Calculated properties

Task: estimate the HSE result for Mg3SSe2 (P3m1).
Answer: calculated minimum direct band gap 3.738 eV and harmonic average of the effective mass of holes over crystal directions 0.798 m₀

Q: What does HISS give for TiMoS2Te2 (P3m1)?
A: The calculated minimum direct band gap is 1.378 eV.

Task: estimate the HSE result for Cs5HBr3F (Cm).
Answer: calculated minimum direct band gap 4.184 eV

Task: estimate the HSE result for Mg2CdSe2Te (Cmc21) (uniaxial strain ε = -1% along [100]).
Answer: calculated minimum direct band gap 2.750 eV

Q: What does HSEsol give for BaCaMgTe3 (Cmcm) (under biaxial strain of +3% in the (100) plane)?
A: The calculated minimum direct band gap is 2.427 eV.

Task: estimate the B3LYP result for Sc2GaN3 (Immm) (under biaxial strain of -1.2% in the (001) plane).
Answer: calculated minimum direct band gap 3.111 eV

Q: What does GGA-PBEsol give for ordered Mg0.5Hg0.5Te (P-4m2)?
A: The calculated minimum direct band gap is 0.591 eV.

Q: What does HSE give for ordered Mg0.2Zn0.8Te (I-4m2)?
A: The calculated minimum direct band gap is 2.291 eV, the harmonic average of the effective mass of holes over crystal directions is 0.276 m₀, the Voigt–Reuss–Hill shear modulus is 21.20 GPa, the aggregate Young's modulus Y (VRH) is 54.99 GPa, the c11 is 78.82 GPa and the c12 is 20.38 GPa.